DFT results

compound, symmetry, case, theory, isotropic ¹³C hyperfine coupling a [MHz], axial ¹³C hyperfine coupling b (A∥ = a + 2b) [MHz], net spin on the atom (in its Voronoi cell) [electrons]
3C-SiC, F-43m, "Ru on Si's site, 3C polytype, charge +1, spin 1/2, about D2d symmetry, nucleus: C with 4 Si at 1.88 to 1.89 Å, 4.75 Å from the atom with the most spin, mean of 4 alike", DD-PBE0 on HSE06 geometries, 3.44, 0.89, 0.007
C, Fd-3m, "N on C's site next to O on C's site, charge 0, spin 1/2, about Cs symmetry, nucleus: C with 4 C at 1.53 to 1.55 Å, 2.33 Å from the atom with the most spin", DD-PBE0 on HSE06 geometries, 29.0, 2.96, 0.026